formula; space group; functional; remark; density of states N(E) averaged over approximately E_F ± 0.4 eV [states/eV per atom]
C2 Ta1 Zr1; P4/mmm; DFT-LDA; doubtful; 0.292